Computed values

compound  symmetry  system  functional  mass-weighted displacement ΔQ between the charge states (0/-1) [amu^½ Å]  largest displacement of an atom between the charge states (0/-1) [Å]
monoclinic HfO2  P21/c  vacancy of O, on the O site with 4 Hf neighbours at a mean 2.20 Å, net spin 0 μB at charge 0 and 1 μB at charge -1  r2SCAN  2.16  0.09